* Ba2SrTi3O9 (space group Cmmm), +1% biaxial strain in the (001) plane: DFT-PBEsol maximum first-shell Ba–neighbour separation r_max 2.861 Å, lattice strain perpendicular to the (001) planes -0.644 %